Simulation summary

Task: estimate the PET-OMAD-S (machine-learned potential) result for a selenium-for-bismuth substitution (Se_Bi) in tetragonal RbMgBi (space group P4/nmm) (site fraction 1/8).
Answer: substitutional energy -1.30 eV

Task: estimate the r2SCAN result for a cadmium-for-indium substitution (Cd_In) (site 2 of 2) in monoclinic Y2ScIn3Se6 (space group C2/m) (site fraction 1/12).
Answer: substitutional energy 0.75 eV

Q: What does MACE-MPA-0+D3(BJ) (machine-learned potential) give for an iodine-for-selenium substitution (I_Se) in triclinic Zr3S5Se (space group P1) (site fraction 1/4)?
A: The substitutional energy is -0.35 eV.

Q: What does PBEsol give for a cobalt-for-indium substitution (Co_In) in cubic indium germanate (space group Fd-3m) (site fraction 1/8)?
A: The substitutional energy is 3.38 eV.

Q: What does PET-OMat-S (machine-learned potential) give for an aluminum-for-tin substitution (Al_Sn) in monoclinic Nb5Sn (space group C2/m) (site fraction 1/4)?
A: The substitutional energy is -0.10 eV.

Task: estimate the PBEsol result for a manganese-for-molybdenum substitution (Mn_Mo) (site 1 of 2) in tetragonal Nb4WMo3 (space group P4/mmm) (site fraction 1/12).
Answer: substitutional energy 0.22 eV

Q: What does r2SCAN give for a cadmium-for-magnesium substitution (Cd_Mg) in half-Heusler MgNiSb (site fraction 1/8)?
A: The substitutional energy is 0.91 eV.

Q: What does HSE06 give for a lead-for-molybdenum substitution (Pb_Mo) (6-fold site) in monoclinic WMo9Ge6 (space group C2) (site fraction 1/18)?
A: The substitutional energy is 4.66 eV.

Q: What does HSE06 give for an iron-for-lead substitution (Fe_Pb) (site 2 of 2) in orthorhombic lead(II,IV) oxide (space group Pbam) (site fraction 1/12)?
A: The substitutional energy is -0.63 eV.

Task: estimate the HSE06 result for a lead-for-silicon substitution (Pb_Si) in tetragonal Sr5Ge2Si (space group I4/mcm) (site fraction 1/4) (remark: doubtful: it includes the strain energy of another functional's geometry).
Answer: substitutional energy -1.05 eV

Q: What does PET-OMat-S (machine-learned potential) give for a cadmium-for-niobium substitution (Cd_Nb) (12-fold site) in tetragonal Nb5Te4 (space group I4/m) (site fraction 1/15)?
A: The substitutional energy is 1.88 eV.

Task: estimate the r2SCAN result for W substituting for Mo in β-MoB2 (space group R-3m) (1 in 8).
Answer: substitutional energy 0.28 eV

Task: estimate the PET-MAD-S 1.6 (machine-learned potential) result for a molybdenum-for-titanium substitution (Mo_Ti) in orthorhombic ZrTiTa2N4 (space group Pmm2) (site fraction 1/4).
Answer: substitutional energy 3.22 eV

Q: What does rVV10 give for Pb substituting for Pd (site 3 of 3) in HfPd3Te7Se (space group P3m1) (1 in 9)?
A: The substitutional energy is 0.83 eV.

Q: What does MACE-MPA-0+D3(BJ) (machine-learned potential) give for a hafnium-for-antimony substitution (Hf_Sb) in rhombohedral BaSb2B2O7 (space group R32) (site fraction 1/8)?
A: The substitutional energy is -3.85 eV.

Task: estimate the PET-OMat-S (machine-learned potential) result for a silver-for-iridium substitution (Ag_Ir) (8-fold site) in tetragonal Hf4Ir3Cu (space group I4/mmm) (site fraction 1/12).
Answer: substitutional energy 2.32 eV